{"compound": "ordered W0.5Mo0.5N", "space_group": "#187", "method": "DFT (PBE)", "E_form [eV atom⁻¹]": -0.2}
{"compound": "CoFe2Ni", "space_group": "#99", "method": "DFT (PBE)", "intraband plasma frequency ωp (E ∥ c) [eV]": 5.528, "ρ0λ averaged over transport directions [10⁻¹⁶ Ω m²]": 7.182, "ρλ perpendicular to the c-axis [10⁻¹⁶ Ω m²]": 6.814, "ρ × λ parallel to the c axis [10⁻¹⁶ Ω m²]": 8.054}
{"compound": "zinc tin trioxide", "space_group": "#161", "system": "(0001) in-plane biaxial strain of -1.2%", "method": "rev-vdW-DF2", "strain energy Es [meV atom⁻¹]": 3.241, "half-trace of the in-plane stress tensor (compression negative) [GPa]": -4.106}
{"compound": "WMoSSe3", "space_group": "P3m1", "method": "PET-OMAD-S (machine-learned potential)", "remark": "doubtful: it includes the strain energy of another functional's geometry", "E_form [eV atom⁻¹]": -0.7}